First-principles data

formula, system, theory, remark, energy relative to 0.667 rutile TiO2 + 0.333 rutile GeO2 [meV per formula unit]
a (001) superlattice of rutile TiO2 and GeO2, "2 and 1 cation planes in turn, stress-free", HSE06 on r2SCAN+rVV10 geometries, not checked against measurements, 75.4